First-principles data

Q: What does r2SCAN meta-GGA give for a Zn atom (bonded to 3 O and 1 H; to 4 O without the defect; 1.97 Å from the defect) at an O vacancy holding two H (charge 0; as two H on metals; the missing O was bonded to 1 Ga and 3 Zn; nearest metals Ga at 1.8 Å, Zn at 2.1 Å, Zn at 2.2 Å, Zn at 3.1 Å and Zn at 3.2 Å) in non-crystalline Ga-Zn oxide of metal composition Ga:Zn = 1:2 (remark: not checked against measurements; a learned potential made the glass; includes a lasting rearrangement of the glass; with the core hole its sign may differ)?
A: The Zn 1s binding energy shift without final-state effects, relative to the Zn average in the defect-free film is 0.67 eV and the Zn 1s BE shift (initial state only, same atom, defective minus pristine) is 0.76 eV.

Task: estimate the rev-vdW-DF2 result for the reaction Si2H6* + Cl* → SiH3SiH2* + HCl* on Si-terminated IrSi(011) (axes b < a < c) precovered with 8.9 Cl per nm² (supercell area of 1.57 nm²) (remark: this method missed its lab check on clean surfaces' barriers; it binds differently on the clean surface).
Answer: change in transition-state energy from the clean surface, with both energies relative to the gas 1.28 eV

Task: estimate the rev-vdW-DF2 result for Co(CH2CHCH2)(CO)3* → Co(CH2CHCH)(CO)3* + H* on Si-terminated CoSi2(111) with 16.1 Si/nm² preadsorbed (supercell area of 1.49 nm²) (remark: this method missed its lab check on clean surfaces' barriers; the barrier may be too low, as DFT didn't follow the whole path).
Answer: activation energy from the adsorbed reactant 0.58 eV and apparent activation energy relative to the gas-phase reactant -0.38 eV

Q: What does HSE06 hybrid DFT give for Pt_Ga in AlGa7As8 (F-43m, #216) (ordered-alloy cell, site 4a, As coordination number 4, mean interatomic distance to these As atoms 2.46 Å)?
A: The Pt–As nearest-neighbour bond length for charge -2 is 2.41 Å and the magnitude of the Pt displacement from its lattice site for defect charge -2 is 0.11 Å.

Q: What does r2SCAN meta-GGA give for the Bi_Si–Se_Si pair in diamond cubic Si (spin magnetic moments of 0 and 1 μB in charge states +1 and 0, respectively) (remark: it has rearranged away from the named sites; such values missed their lab check)?
A: The emission linewidth at 0 K for electron capture by the +1 charge state is 0.06 eV and the emission bandwidth at 0 K for hole capture by a center of charge 0 is 0.07 eV.

Task: estimate the PBE0-D3(BJ)/SMD//B3LYP-D4 result for the wet-etch step in which aqueous HF2⁻ breaks the Mo-O bond of the MoO3 cluster model MoO2(OH)-OMoO2OH (4 additional explicit waters, etchant concentration 1 mol L⁻¹, via initial coordination of the entering ligand to the metal, not the lowest route located) (remark: this method missed its lab check; the metal has fewer neighbors than in many solids, so may react far more easily than its film; the metal may hold too few waters; ωB97M-V's barriers on metals are below measured ones; forms with a further bridge, which can be much lower, were left out).
Answer: Gibbs free energy of activation ΔG‡ at 25 °C for the greatest climb from the reactants or any previously reached minimum 30.5 kJ mol⁻¹

Q: What does HSE06 hybrid DFT give for interstitial Br (Br_i) diffusion in rutile GeO2 (P4_2/mnm, #136) (path: the lowest for long-range travel, charge -1) (remark: a rival form or path lies close; not checked against measurements)?
A: The migration volume ΔVm = ∂Em/∂P is 0.9 Å³, the biaxial strain sensitivity of the activation energy for migration, (001) plane, tension positive is -150 meV/%, the smallest signed change in migration barrier per unit tensile strain over all orientations, uniaxial stress along [100] is -52 meV/% and the largest (most positive) strain coefficient of the migration energy among orientations, under uniaxial tension along [100] is -30 meV/%.

Task: estimate the PBEsol on r2SCAN geometries result for an interstitial Fe atom in fluorinated silicate glass (SiOF) containing 7% F (q = +3, midgap Fermi level, mean over the most stable site in each supercell) (remark: not checked against measurements; the glass is a bond-switching model).
Answer: solution energy relative to bulk Fe 8.74 eV and solution energy relative to a free Fe atom 3.08 eV

Q: What does ωB97X-D3(BJ) give for the reactant complex of the gas-phase ligand exchange Cu(iPr-amd) + SiCl4 → CuCl + SiCl3N(C(CH3)(NCH(CH3)2))(CH(CH3)2) (singlet; iPr-amd: N,N'-diisopropylacetamidinate)?
A: The ΔS with respect to the free reactants at 298 K and 1 bar is -153.5 J/(mol K) and the sum of Hirshfeld charges on the atoms of the first reactant is -0.14 e.

Task: estimate the r2SCAN meta-GGA result for an O atom (bonded to 2 In and 1 Ga; 2.75 Å from the defect) at interstitial H (charge +1; as a hydroxyl; nearest metals Ga at 2.4 Å, In at 2.6 Å, In at 2.7 Å, Zn at 2.8 Å and In at 3.0 Å) in amorphous In-Ga-Zn oxide (In:Ga:Zn = 3:1:1) (remark: not checked against measurements; a learned potential made the glass; without the cell's charged background, about 0.2 eV higher per unit of positive charge; with the core hole its sign may differ).
Answer: O 1s binding energy shift without final-state effects, relative to the O average in the defect-free film 0.16 eV and O 1s BE shift (initial state only, same atom, defective minus pristine) 0.27 eV

Task: estimate the RPBE result for Cu diffusion along the coincidence interface of Ru(0001) with Ta-terminated WC-type TaN(0001) (matched at 16:13 surface cells, rotated by 13.9°, TaN strained by 2.2% and 2.2%) (remark: the same calculation in r2SCAN missed its lab check; an idealized interface; metastable, as the host can rebuild around the defect).
Answer: substitutional copper–ruthenium vacancy pair energy relative to the most stable copper state there 1.38 eV

Q: What does binary-encounter-Bethe (BEB) theory on G0W0 levels//ωB97X-D3(BJ) give for gaseous SnBrI3 (name: bromotriiodotin) (remark: this method missed its lab check)?
A: The peak total electron-impact ionisation cross-section is 24.3 Å².

Q: What does r2SCAN meta-GGA give for BAs (F-43m) with Te on 3.12% of the As sites (1.1×10²¹ cm⁻³) (periodic array of neutral dopants, at the undoped r2SCAN lattice, no spin-orbit coupling) (remark: the same calculation in HSE06 missed its lab check)?
A: The calculated dopant-induced band-gap change ΔEg between host-derived band edges is -0.041 eV.

Q: What does DFT (PBEsol) give for SnO2 (P4_2/mnm, #136) (rutile-type structure, shear on (001) along [010], other stresses relaxed) (remark: the same calculation in r2SCAN missed its lab check)?
A: The theoretical strength in shear τth (first local maximum of the Cauchy stress) is 22.0 GPa.

Task: estimate the r2SCAN meta-GGA result for a freestanding [010]-oriented nanowire, 0.93 nm in diameter, of Ru2Si (Pnma, #62) (modeled as a periodic Ru14Si7 cell of 21 atoms) (remark: this method missed its lab check on elements' work functions; magnetic here, unlike the bulk, perhaps spuriously).
Answer: work function 4.50 eV

Task: estimate the HSE06 ΔSCF on r2SCAN geometries result for an O atom (neighbours Ga at 1.81 Å (which has 4 O), Ga at 1.86 Å (4 O); 3.0 Å from the defect) at interstitial H (charge -1; as H on metal; nearest metals In at 1.8 Å, Zn at 1.9 Å, Ga at 2.3 Å, In at 2.6 Å and In at 3.5 Å) in amorphous 2:3:1 indium-gallium-zinc oxide (remark: not checked against measurements; a learned potential made the glass; usually not the lowest form at this charge; includes a lasting rearrangement of the glass; without the cell's charged background, about 0.2 eV higher per unit of positive charge).
Answer: O 1s core-level binding energy shift relative to the O average in the defect-free film -0.33 eV

Task: estimate the ωB97M-V/SMD//B3LYP-D4 with no outer waters and a literature proton hydration energy result for the aqueous equilibrium [Sr(HSO4)(H2O)7]⁺ ⇌ [Sr(SO4)(H2O)7] + H⁺ (ligand, in any protonation state: sulfate) (remark: this method missed its lab check; the method's mean absolute error on like measurements is 4.1 log units).
Answer: acidity constant pK_a at 25 °C 0.3 and standard Gibbs free energy of reaction at 25 °C 1.9 kJ mol⁻¹

Task: estimate the r2SCAN+rVV10//rev-vdW-DF2 result for solid Pd(C8H8F6NO2)2 (C8H8F6NO2 has SMILES COCCN=C(C=C([O-])C(F)(F)F)C(F)(F)F) (molecular crystal, space group P-1, 2 formula units per primitive cell, an ordered model of a disordered crystal) (remark: the same calculation in rev-vdW-DF2 missed its lab check on differences between like compounds; melting and decomposition are ignored).
Answer: log10 vapour pressure (Pa) at 25 °C -9.1, log10 vapour pressure (Pa) at 100 °C -3.5, log10 vapour pressure (Pa) at 150 °C -0.8, log10 vapour pressure (Pa) at 200 °C 1.2 and sublimation point at 1 Torr 499 K

Task: estimate the r2SCAN with semicore states result for an O atom (bonded to 3 Ga at 1.84 to 1.89 Å) (the lower in coupling of 2 such) in amorphous Ga-Zn oxide (Ga:Zn = 2:1) (defect-free, quenched sample 3) (remark: such values missed their lab check; a learned potential made the glass).
Answer: ¹⁷O QCC (C_Q) 5.51 MHz

Task: estimate the LAK ΔSCF on r2SCAN geometries result for an O atom (of a hydroxyl; neighbours Ga at 1.93 Å (which has 4 O), Zn at 2.18 Å (3 O), Ga at 2.23 Å (5 O); H at 1.008 Å; 1.01 Å from the defect) at interstitial H (charge -1; as a hydroxyl; nearest metals Ga at 2.4 Å, Ga at 2.6 Å, Zn at 2.6 Å, Ga at 2.7 Å and Zn at 2.9 Å) in amorphous Ga-Zn oxide (Ga:Zn = 5:1) (remark: a learned potential made the glass; metals trap two of the electrons; includes a lasting rearrangement of the glass; without the cell's charged background, about 0.2 eV higher per unit of positive charge).
Answer: O 1s core-level binding energy shift relative to the O average in the defect-free film 1.54 eV

Q: What does r2SCAN meta-GGA give for interstitial O near the interface of Al2O3 on Ga-terminated GaAs(001) (0.5 Å into the GaAs from interface 2, the lower cation-terminated (001) face of GaAs against Al2O3, bonded to 1 As + 1 Ga at charge 0, bonded to 1 Al + 2 Ga at charge -2) (remark: one site in one model; shallow levels aren't counted; its depth differs with its charge)?
A: The thermodynamically stable charge state for EF at the GaAs valence band maximum is 0.00 e and the stable defect charge state at EF = EC of GaAs is -2 e.

Q: What does r2SCAN+rVV10//rev-vdW-DF2 give for Si2Cl6/C6H6-covered tetragonal MoSi2(112) (Si-terminated, 1.8 C6H6/nm²) (supercell area of 1.65 nm²) (remark: the same calculation in rev-vdW-DF2 missed its lab check on clean surfaces)?
A: The energy of adsorption (negative = exothermic) is -0.74 eV.

Task: estimate the HSE06 on r2SCAN geometries result for an O atom (bonded to 2 In and 1 Ga; 2.90 Å from the defect) at an O vacancy holding one H (charge -1; as H on metal; the missing O was bonded to 3 In and 1 Ga; nearest metals Ga at 1.7 Å, In at 2.0 Å, In at 2.4 Å, In at 2.7 Å and In at 2.9 Å) in amorphous In-Ga oxide (In:Ga = 1:1) (remark: such values missed their lab check; a learned potential made the glass; the structure isn't a minimum in HSE06; it may ionize in a larger cell; metals trap two of the electrons, and in HSE06 such forms are almost never as stable as charge +1).
Answer: ¹⁷O QCC (C_Q) 5.17 MHz

Q: What does HSE06-D3(BJ)//r2SCAN+rVV10 give for the ligand transfer F* + SiHCl(CH3)2 → Cl* + SiHF(CH3)2, which hands Cl to a top Ga atom (originally bonded to 6 F) on GaF3 (01-12) facet at its site of sixfold coordination (2.01 nm² supercell) (remark: r2SCAN+rVV10 missed its lab check on barriers; a lower path may exist)?
A: The energy barrier from the adsorbed state is 0.96 eV, the ΔETS (relative to the separated reactants) is -0.14 eV and the reverse reaction barrier with the products still adsorbed is 1.69 eV.